Calculated properties

formula & symmetry & functional & result \\
\hline
C15H15F3N4O2 & P-1 & r²SCAN+rVV10 & mean Bader basin volume (C) 9.2 Å³; mean Bader basin volume (H) 5.6 Å³; mean Bader basin volume (O) 17.2 Å³; mean Bader basin volume (N) 12.9 Å³; mean Bader basin volume (F) 15.2 Å³ \\
ordered Ba0.5Sr0.5Pd5 & Pmmm & r2SCAN & mean Bader basin volume (Ba) 23.4 Å³; mean Bader basin volume (Sr) 17.9 Å³; mean Bader basin volume (Pd) 18.6 Å³ \\
Y2Ir4AlGe3 & P-4m2 & r2SCAN & mean Bader basin volume (Y) 14.9 Å³; mean Bader basin volume (Ir) 24.2 Å³; mean Bader basin volume (Al) 6.2 Å³; mean Bader basin volume (Ge) 14.6 Å³ \\
Sr4BiSe2 & Cmcm & r²SCAN+rVV10 & mean Bader basin volume (Sr) 22.6 Å³; mean Bader basin volume (Bi) 63.7 Å³; mean Bader basin volume (Se) 42.8 Å³ \\
Sc2Rh3Si & R-3m & r2SCAN & mean Bader basin volume (Sc) 10.9 Å³; mean Bader basin volume (Rh) 19.9 Å³; mean Bader basin volume (Si) 12.8 Å³ \\
Sr2UNpS6 & P21/c & r²SCAN+rVV10 & mean Bader basin volume (Sr) 19.3 Å³; mean Bader basin volume (U) 19.3 Å³; mean Bader basin volume (Np) 19.0 Å³; mean Bader basin volume (S) 30.8 Å³ \\
Mg3Pd2CuIn3 & P-62m & r2SCAN & mean Bader basin volume (Mg) 6.3 Å³; mean Bader basin volume (Pd) 27.6 Å³; mean Bader basin volume (Cu) 18.1 Å³; mean Bader basin volume (In) 24.1 Å³ \\
Mn6Ga2CN & Fm-3m & r2SCAN & mean Bader basin volume (Mn) 11.4 Å³; mean Bader basin volume (Ga) 17.9 Å³; mean Bader basin volume (C) 10.0 Å³; mean Bader basin volume (N) 9.8 Å³ \\
CaPd2Au10 & Fmmm & r2SCAN & mean Bader basin volume (Ca) 14.0 Å³; mean Bader basin volume (Pd) 15.8 Å³; mean Bader basin volume (Au) 19.7 Å³ \\
LiCe2HO3 & Immm & r2SCAN & mean Bader basin volume (Li) 2.6 Å³; mean Bader basin volume (Ce) 17.1 Å³; mean Bader basin volume (O) 13.0 Å³; mean Bader basin volume (H) 7.5 Å³ \\
spinel MnSc2Se4 & - & r2SCAN & mean Bader basin volume (Mn) 15.6 Å³; mean Bader basin volume (Sc) 10.8 Å³; mean Bader basin volume (Se) 33.7 Å³ \\
SrAg9Al2 & I4_1/amd & r2SCAN & mean Bader basin volume (Sr) 20.0 Å³; mean Bader basin volume (Ag) 20.7 Å³; mean Bader basin volume (Al) 11.6 Å³ \\
Hf2OsH2 & I4/mmm & r2SCAN & mean Bader basin volume (Hf) 12.7 Å³; mean Bader basin volume (Os) 23.9 Å³; mean Bader basin volume (H) 5.9 Å³ \\
Y4Bi2SbSe & P2/m & r²SCAN+rVV10 & mean Bader basin volume (Y) 17.0 Å³; mean Bader basin volume (Bi) 43.0 Å³; mean Bader basin volume (Sb) 41.8 Å³; mean Bader basin volume (Se) 35.1 Å³ \\
CsHgN & C2/m & r²SCAN+rVV10 & mean Bader basin volume (Cs) 41.0 Å³; mean Bader basin volume (Hg) 37.8 Å³; mean Bader basin volume (N) 20.1 Å³ \\
Pd2Te2Se & P21/m & r2SCAN & mean Bader basin volume (Pd) 17.5 Å³; mean Bader basin volume (Te) 27.7 Å³; mean Bader basin volume (Se) 23.9 Å³ \\
Sc8Si3AsTe4 & R-3m & r2SCAN & mean Bader basin volume (Sc) 11.9 Å³; mean Bader basin volume (Si) 31.8 Å³; mean Bader basin volume (As) 31.5 Å³; mean Bader basin volume (Te) 36.9 Å³ \\
ZrNbFe & Amm2 & r2SCAN & mean Bader basin volume (Zr) 15.9 Å³; mean Bader basin volume (Nb) 19.6 Å³; mean Bader basin volume (Fe) 17.2 Å³ \\
Cs2Sn3Sb2S10 & P21/c & r²SCAN+rVV10 & mean Bader basin volume (Cs) 37.3 Å³; mean Bader basin volume (Sn) 16.2 Å³; mean Bader basin volume (Sb) 25.3 Å³; mean Bader basin volume (S) 31.3 Å³ \\
C7H8N2OS & P2_1/c & r²SCAN+rVV10 & mean Bader basin volume (C) 9.4 Å³; mean Bader basin volume (H) 5.7 Å³; mean Bader basin volume (O) 15.8 Å³; mean Bader basin volume (N) 14.7 Å³; mean Bader basin volume (S) 24.3 Å³ \\
CrAuAl2 & P4/mmm & r2SCAN & mean Bader basin volume (Cr) 13.2 Å³; mean Bader basin volume (Au) 26.8 Å³; mean Bader basin volume (Al) 10.1 Å³ \\
K2SrNiF6 & Pmmn & r²SCAN+U & mean Bader basin volume (K) 20.5 Å³; mean Bader basin volume (Sr) 16.8 Å³; mean Bader basin volume (Ni) 8.7 Å³; mean Bader basin volume (F) 16.2 Å³ \\
Ba6Zn7F26 & C2/m & r2SCAN & mean Bader basin volume (Ba) 23.1 Å³; mean Bader basin volume (Zn) 8.5 Å³; mean Bader basin volume (F) 13.5 Å³ \\
CaPd9Sb2 & P4/mmm & r2SCAN & mean Bader basin volume (Ca) 11.4 Å³; mean Bader basin volume (Pd) 16.9 Å³; mean Bader basin volume (Sb) 17.0 Å³ \\